Within DFT (PBEsol), Lu-substituted polar orthorhombic Hf0.5Zr0.5O2 with Lu on 6.25% of cation sites and 1.56% of the O sites vacant to compensate it (ε_xx = ε_yy = -2% referred to the polar phase's (111) plane, this phase's own lowest-energy orientation, one SQS realization, Hf15Zr15Lu2O63) (remark: not checked against measurements) is found to have a total energy difference with respect to the Pca2_1 ferroelectric film of -0.7 meV per formula unit.

Within HSE06 hybrid DFT, Tc on Ga's site in wurtzite GaN (space group P63mc) (charge +2, spin 1, about C3v symmetry, nucleus: Ga with 4 N at 1.93 to 2.03 Å, 3.26 Å from the atom with the most spin, mean of 3 alike) (remark: the isotropic part lacks core polarization) is found to have a Fermi contact term for ⁶⁹Ga of 19.5 MHz and a b(⁶⁹Ga) (axial hf term, A∥ = a + 2b) of 3.00 MHz.

Within PBEsol ΔSCF on HSE06 geometries, a Si atom (bonded to 3 Si at 2.35 to 2.42 Å; 3.5 Å from the defect's centre; 6.8 Å into the Si from the other interface) at a Si vacancy (charge -2; 8.6 Å into the Si from the interface) in a stack of SiO2 on Si(110) (remark: atoms' shifts narrowly missed their lab check; one small model of the interface; the frozen core made Si's shifts 12% too large in test molecules) is found to have a BE(Si 2p) − mean BE(Si 2p inside defect-free Si) of -0.92 eV, a Si 2p initial-state shift with respect to the average binding energy in the interior of the silicon without the defect of -0.76 eV and a ΔBE(Si 2p), final-state term, w.r.t. mean line inside defect-free Si of -0.16 eV.

the second transition state in the aqueous cleavage of the Si-O bond of Si(OSiH3)(OH)2-OSiH3 (a cluster model of SiO2) by OH⁻ (1 further explicit water, etchant at 1 mol/L, associative path; at this point: Si-O breaks) was studied in B3LYP-D4/C-PCM, where its Si–O distance to the leaving group equals 2.281 Å and its modulus of the imaginary frequency ω_i equals 161 cm-1.

The Ti_Hf–Zr_Hf center in ferroelectric orthorhombic HfO2 (charge -2, spin 1, about C1 symmetry, nucleus: O with 1 Zr at 2.03 Å, 1 Hf at 2.04 Å and 1 Ti at 2.15 Å, 2.15 Å from the atom with the most spin) was studied in PBEsol on HSE06 geometries (remark: the electron may be partly the host's own; the sign means little, as η is near 1), where its ¹⁷O quadrupole coupling constant equals 1.11 MHz.

Within HSE06 on r²SCAN geometries, a Ga atom (neighbours O at 1.83, 1.88, 1.89 and 1.89 Å; H at 2.19 Å; nearest metal Ga at 2.82 Å; 2.07 Å from the defect) at an O vacancy holding one H (charge 0; as H on metal; the missing O was bonded to 3 Ga; nearest metals Ga at 1.9 Å, Ga at 2.1 Å, Ga at 2.1 Å, Ga at 3.1 Å and Ga at 3.6 Å) in amorphous form of Ga2O3 (remark: not checked against measurements; a learned potential made the glass; this method's Ga and In couplings were 30 to 70% too small in two measured radicals; the isotropic part lacks core polarization; this form is never the stable one in HSE06) is found to have an isotropic ⁶⁹Ga hyperfine interaction A_iso of 267 MHz, a ⁶⁹Ga hyperfine tensor principal component with the smallest absolute value of 262 MHz, a ⁶⁹Ga hyperfine principal value (intermediate in magnitude) of 262 MHz and a largest-magnitude ⁶⁹Ga A-tensor principal component of 279 MHz.

Within r²SCAN+rVV10, the etch step (*Si)3SiCl + F(g) → Si-F-Si, with the radical bridging the two atoms whose bond has parted (F• breaking the Si-Si back bond) on Si(111) whose top-layer Si atoms each carry one Cl (A = 1.15 nm² per surface cell) (remark: the gas has taken charge in one state, which semilocal DFT tends to put too low) is found to have a zero-point correction to the adsorption energy before reaction of 0.01 eV.

an excess nitrogen atom in a-Ru50Ta50 (in one cell, at the highest saddle of the easiest endless path, with nearby atoms Ta 2.01, Ru 2.02, Ta 2.03, Ta 2.31 Å away, without zero-point energy) was studied in RPBE on rescaled r²SCAN geometries (remark: not checked against measurements; a most stable site has a host atom moved to another place, and a lower one may have been missed; for H in metallic glasses such barriers are mostly above the measured ones; a learned potential made the glass), where its E_a for diffusion equals 1.79 eV.

The Ge_C–H_i center in diamond (C) (M_tot = 1 μ_B at q = 0, M_tot = 0 μ_B at q = -1, metastable state at q = 0) was studied in DD-r²SCAN (remark: the pair isn't bound at some charges; such values missed their lab check), where its vertical emission energy for radiative electron capture at charge state 0 equals 1.35 eV, its vertical optical ionization energy, electron to the conduction band, initial charge state -1 equals 1.66 eV, its vertical optical emission energy, defect to valence band, charge -1 before capture equals 3.93 eV and its vertical photoionisation energy for hole release from charge state 0 equals 4.24 eV.

S trapped at a vacancy of Si in ZrSi2 (space group Cmcm) (the lowest of the inequivalent Si sites, S next to 8 Si and 4 Zr) was studied in r2SCAN meta-GGA (remark: rough, from a coarse k-mesh), where its V_rel equals 3.2 Å³.

A K_Os center in Os (space group #194) was studied in optB86b-vdW on r²SCAN geometries (remark: not checked against measurements), where its solution energy of K relative to bulk K equals 7.43 eV.

Within HISS, a Ga dangling bond (backed by two As and one O) with added SH near the interface of Al2O3 on cation-terminated In0.5Ga0.5As(001) (0.4 Å into the In0.5Ga0.5As from interface 1, the upper cation-terminated (001) face of In0.5Ga0.5As against Al2O3) (remark: one site in one model; the site was built around H, so may be tight; a lower structure may be missing; not checked against measurements) is found to have a SH-radical binding energy (bound if >0), q = 0 before and after binding of 3.06 eV, a binding energy (bound if positive) w.r.t. the free SH radical, p-type limit with E_F at the VBM of In0.5Ga0.5As of 2.06 eV, a SH-radical binding energy, positive if bound, Fermi level at the gap center of In0.5Ga0.5As of 2.47 eV and an E_bind (> 0 for bound) with respect to free SH•, E_F at CBM(In0.5Ga0.5As) of 2.89 eV.

The Sn_Ga–V_As center in zincblende GaAs (space group #216) (charge +1, spin 1/2, about Cs symmetry, nucleus: Ga with 4 As at 2.45 to 2.46 Å, 7.85 Å from the atom with the most spin) was studied in HSE06 hybrid DFT (remark: this charge is never the stable one), where its N↑ − N↓ in the atom's Voronoi cell equals 0.025 electrons, its l = 0 projected spin population in the atom's PAW sphere equals 0.006 electrons, its local p-channel spin population (PAW-sphere projection) equals 0.013 electrons and its d-orbital spin population in the atom's PAW sphere equals 0.002 electrons.

Within HSE06 on r²SCAN geometries, an O atom (bonded to 1 In, 1 Ga and 1 Zn at 1.81 to 2.12 Å) in amorphous 1:2:1 indium-gallium-zinc oxide (non-defective cell, melt-quench realization 5) (remark: such values missed their lab check; a learned potential made the glass) is found to have a ¹⁷O QCC (C_Q) of 4.22 MHz.

the oxidative reaction of H2O2 with the Si–H bond of the silicon model cluster Si(SiH3)3–H in aqueous medium (one-step oxidation at an etchant concentration of 1 mol/L, without further explicit waters) was studied in r²SCAN-D4/SMD//B3LYP-D4 (remark: this method missed its lab check; a closed shell was kept, though an open one is lower; B3LYP-D4 and ωB97M-V disagree, so the saddle may be misplaced), where its free energy of activation ΔG_act (25 °C, max. rise from reactants or any prior minimum) equals 99.4 kJ/mol and its common logarithm of the transition-state theory (TST) rate per bond per second in 1 molar etchant at 25 °C equals -4.6.

A Ga atom (neighbours O at 1.81, 1.82 and 1.93 Å; H at 1.65 Å; nearest metal Zn at 3.00 Å; 1.65 Å from the defect) at an O vacancy holding two H (charge +2; as one H on metal and a hydroxyl; the missing O was bonded to 1 Ga and 2 Zn; nearest metals Ga at 1.7 Å, Zn at 2.1 Å, Zn at 2.1 Å, Zn at 2.9 Å and Zn at 3.8 Å) in a-GaZnO (Ga:Zn = 1:1) was studied in r²SCAN ΔSCF (remark: not checked against measurements; a learned potential made the glass; without the cell's charged background, about 0.2 eV higher per unit of positive charge), where its Ga 2p core-level shift (CLS) from the mean Ga binding energy in the pristine film equals 0.59 eV.